Calculations on Sr2CN2ClBr (Cm) with DFT (LDA) yield a calculated direct band gap of 4.467 eV.
With PET-OMAD-S (machine-learned potential), we obtain for Cu2GaAlSe4 (I-4) (+5.4% shear deformation between [110] and [001]) a lowest zone-center optical phonon frequency (negative if imaginary) of 58.67 cm⁻¹.